Compound, System, Theory, Remark, XPS chemical shift ΔEb of the Ga 2p level relative to its mean in the defect-free film [eV]
amorphous InGaZnO4 (cooled at 3 K/ps), "Ga atom (neighbours O at 1.82, 1.83 and 1.89 Å; H at 1.63 Å; nearest metal Ga at 3.11 Å; 1.63 Å from the defect) at an O vacancy holding one H (charge +1; as H on metal; the missing O was bonded to 1 Ga and 3 Zn; nearest metals Ga at 1.8 Å, Zn at 1.9 Å, Zn at 2.9 Å, Zn at 3.1 Å and Ga at 3.3 Å)", LAK ΔSCF on r2SCAN geometries, "not checked against measurements; a learned potential made the glass; includes a lasting rearrangement of the glass; without the cell's charged background, about 0.2 eV higher per unit of positive charge", -0.09